Q: What does r2SCAN give for FeCo₁₄Ir (Amm2)?
A: The iridium electric field gradient (Vzz) is 5.59 ×10²¹ V/m², the Ir-site field-gradient asymmetry parameter is 0.58, the absolute value of the nuclear quadrupole coupling constant of iridium is 110 MHz and the highest ν_NQR(Ir) is 58.1 MHz.